As measured, the (001) surface of Mo (Im-3m) has a work function of 4.4 eV (single crystal, (001) face). We ran GGA-PBE on the (001) face of Mo (6.3 Å film) and found that its work function φ is 3.84 eV.
We ran GGA-PBE on Fe₂Co₂PdPtMn₂ in R3m and found that its ΔH_f is 0.06 eV/atom.
We ran PBE0@PBE on Al₅Sb₂As₃ in Cm and found that its theoretical energy band gap is 2.20 eV.
We ran GGA-PBEsol on SnSi₃C₂Ge₂ in Pmm2 (under +3% of biaxial strain in the (001) plane (on the ordered crystal's own axes)) and found that its density of states within about 0.4 eV of the Fermi energy is 0.230 states/eV per atom.
Experimentally, Co (β (HCP), P63/mmc) has a mean surface energy of 2.1 J/m². We ran GGA-PBE on the (0001) face of alpha-Co (10.1 Å film) and found that its γ_surf is 2.16 J/m^2.
Measurements on the (110) surface of Ta (Im-3m) find a work function of 4.8 eV (single crystal, (110) face, linear temperature fit extrapolated to 0 K, thermionic emission). When the (110) face of bcc Ta (20.9 Å film) is calculated with r2SCAN meta-GGA, the work function φ is 4.85 eV.
When ZrSi₅N₈ in I4̄ is calculated with AM05, the theoretical largest energy gap near the Fermi level is 3.246 eV and the theoretical HOMO-LUMO gap is 3.246 eV.
When ZrSn₃Si₄S₂O₁₄ in Pm is calculated with SCAN (remark: doubtful: it includes the strain energy of another functional's geometry), the mixing enthalpy with respect to Cm Zr₂Si₂SO₇ and Cm Sn₂Si₂SO₇ is -13.82 meV per atom.